Compound; System; Theory; Remark; Initial-state chemical shift of the In 1s binding energy from its mean in the defect-free film [eV]; Defect-induced initial-state shift in the In 1s binding energy of the same atom [eV]
amorphous mixed oxide of indium, gallium and zinc in the atomic proportions 10:1:1; "In atom (bonded to 5 O; to 6 O without the defect; 2.37 Å from the defect) at an O vacancy (charge +2; the missing O was bonded to 4 In; nearest metals In at 2.2 Å, In at 2.4 Å, In at 2.7 Å, In at 2.8 Å and In at 3.5 Å)"; DFT-r2SCAN; "not checked against measurements; a learned potential made the glass; without the cell's charged background, about 0.2 eV higher per unit of positive charge; with the core hole its sign may differ"; 0.05; 0.47
In2O3 in the amorphous phase; "In atom (bonded to 5 O; to 6 O without the defect; 2.62 Å from the defect) at an O vacancy holding one H (charge +1; as H on metal; the missing O was bonded to 4 In; nearest metals In at 2.0 Å, In at 2.4 Å, In at 2.5 Å, In at 2.6 Å and In at 3.4 Å)"; DFT-r2SCAN; "not checked against measurements; a learned potential made the glass; without the cell's charged background, about 0.2 eV higher per unit of positive charge; with the core hole its sign may differ"; 0.21; 0.26
amorphous In-Ga-O with In:Ga = 1:2; "In atom (bonded to 6 O; 2.45 Å from the defect) at an O vacancy holding two H (charge +2; as one H on metal and a hydroxyl; the missing O was bonded to 2 In and 1 Ga; nearest metals Ga at 1.9 Å, In at 2.7 Å, Ga at 3.0 Å, Ga at 3.2 Å and In at 3.4 Å)"; DFT-r2SCAN; "not checked against measurements; a learned potential made the glass; without the cell's charged background, about 0.2 eV higher per unit of positive charge; with the core hole its sign may differ"; -0.28; 0.21
amorphous mixed oxide of indium, gallium and zinc in the atomic proportions 1:4:1; "In atom (bonded to 6 O; 2.63 Å from the defect) at interstitial H (charge +1; as a hydroxyl; nearest metals Zn at 2.5 Å, Ga at 2.6 Å, In at 2.6 Å, Ga at 2.8 Å and Ga at 2.8 Å)"; DFT-r2SCAN; "not checked against measurements; a learned potential made the glass; includes a lasting rearrangement of the glass; without the cell's charged background, about 0.2 eV higher per unit of positive charge; with the core hole its sign may differ"; 0.33; 0.25